First-principles data

Zn4Hg2Cd2Se5S3 [#6]
functional: PET-OMAD-S (machine-learned potential)
highest zone-centre vibration of the computed cell: 304.8 cm⁻¹
energy of mixing from CdHgZn2S4 and CdHgZn2Se4 in the R3m structure: 7.200 meV/atom

Co6VMn2Ge3 [#71]
functional: SevenNet-0 (machine-learned potential)
highest zone-centre vibration of the computed cell: 248.0 cm⁻¹